Q: What does PET-OMat-S (machine-learned potential) give for BaSrTiVO₆ (Pmmm) (remark: doubtful: the cell and its end members may not have kept one structure)?
A: The ΔH_mix relative to Sr₂TiVO₆ (P4/mmm) and Ba₂TiVO₆ (P4/mmm) is 4.638 meV per atom.